{"formula": "Cr8GaY7Te8O48", "sg": "P-1", "xc": "r²SCAN+U", "formation energy [eV per atom]": -2.32}